{"formula": "W3Re", "sg": "Immm", "case": "+1.6% strain along [010], no Poisson relaxation", "xc": "PET-OMat-S (machine-learned potential)", "strain energy [meV atom⁻¹]": 6.111, "uniaxial stress (+ tensile, − compressive) [GPa]": 7.520}
{"formula": "2H-aluminum nitride", "case": "+0.75% biaxial strain parallel to (0001)", "xc": "PBE+D3(BJ)", "strain energy [meV atom⁻¹]": 1.639, "mean in-plane normal stress in the tension-positive convention [GPa]": 3.328}
{"formula": "SrCu2O2", "sg": "I41/amd", "case": "+1% biaxial strain in the (001) plane", "xc": "rigid-ion Morse (force field)", "remark": "doubtful: it relaxed to a cell whose proportions differ from the given one's by over 8%", "strain energy [meV atom⁻¹]": 0.785, "mean in-plane normal stress in the tension-positive convention [GPa]": 0.896}
{"formula": "ordered Sn0.25Ge0.75", "sg": "R3m", "case": "under +1.5% shear between [0001] and [1-100]", "xc": "GFN1-xTB (tight binding)", "strain energy [meV atom⁻¹]": 0.477, "shearing stress [GPa]": 0.375}
{"formula": "MnFePtPd", "sg": "Cmmm", "case": "+1% biaxial strain in the (001) plane", "xc": "SevenNet-0 (machine-learned potential)", "remark": "doubtful: it relaxed to a cell whose proportions differ from the given one's by over 8%", "strain energy [meV atom⁻¹]": 3.778, "mean in-plane normal stress in the tension-positive convention [GPa]": 4.420}
{"formula": "ordered Ga0.75Al0.25P0.5As0.5", "sg": "Pmm2", "case": "uniaxial [001] strain of -1%", "xc": "GFN1-xTB (tight binding)", "strain energy [meV atom⁻¹]": 0.357, "uniaxial stress (+ tensile, − compressive) [GPa]": -0.531}
{"formula": "Heusler Ni2MnIn", "case": "-1.6% biaxial strain parallel to (001)", "xc": "PET-OMat-S (machine-learned potential)", "strain energy [meV atom⁻¹]": -0.381, "mean in-plane normal stress in the tension-positive convention [GPa]": 0.238}
{"formula": "CoNi3Si8", "sg": "Pm-3m", "case": "-1.5% biaxial strain in the (111) plane, other dimensions held", "xc": "DFT-PBE", "strain energy [meV atom⁻¹]": 7.462, "mean in-plane normal stress in the tension-positive convention [GPa]": -6.083}
{"formula": "MgCaO2", "sg": "R-3m", "case": "+2% biaxial (11-20) strain at constant perpendicular cell length", "xc": "CHGNet 0.3.0 (machine-learned potential)", "strain energy [meV atom⁻¹]": 7.506, "mean in-plane normal stress in the tension-positive convention [GPa]": 4.716}
{"formula": "ordered Hf0.25Ti0.75O2", "sg": "Cm", "case": "+2% biaxial (100) strain at constant perpendicular cell length", "xc": "PET-OMAD-S (machine-learned potential)", "remark": "doubtful", "strain energy [meV atom⁻¹]": 11.69, "mean in-plane normal stress in the tension-positive convention [GPa]": 7.187}
{"formula": "Cd7S5Se2", "sg": "R3m", "case": "-4.5% biaxial strain parallel to (0001)", "xc": "Stillinger-Weber (force field)", "strain energy [meV atom⁻¹]": 45.27, "mean in-plane normal stress in the tension-positive convention [GPa]": -6.579}
{"formula": "ordered In0.5Ga0.5Se0.25Te0.75", "sg": "Fmm2", "case": "+3% biaxial (100) strain at constant perpendicular cell length", "xc": "MACE-MPA-0 (machine-learned potential)", "strain energy [meV atom⁻¹]": 5.459, "mean in-plane normal stress in the tension-positive convention [GPa]": 0.776}